DFT results

Formula  System  Theory  Remark  Binding energy (positive if bound) relative to a free CH3 radical (charge 0 before and after) [eV]  Binding energy (positive if bound) relative to a free CH3 radical (Fermi level at the VBM of Si0.75Ge0.25) [eV]  Binding energy (positive if bound) relative to a free CH3 radical (Fermi level at mid-gap of Si0.75Ge0.25) [eV]  Binding energy (positive if bound) relative to a free CH3 radical (Fermi level at the CBM of Si0.75Ge0.25) [eV]
Si dangling bond (backed by two Ge and one Si) with added CH3 near the interface of HfO2/SiO2 on Si0.75Ge0.25(001) strained to Si  0.6-Å depth in Si$_{0.75}$Ge$_{0.25}$ relative to interface 4, where the lower (001) face of Si$_{0.75}$Ge$_{0.25}$ meets SiO$_2$  r2SCAN meta-GGA  one site in one model; the site was built around H, so may be tight; a lower structure may be missing; not checked against measurements  2.13  2.13  2.13  1.84